| Formula | Space group | Method | Calculated E_g^dir [eV] | Calculated fundamental gap including spin–orbit effects [eV] |
|---|---|---|---|---|
| NaCaBeCl5 | C2/c | HSE06 | 6.81 | 6.81 |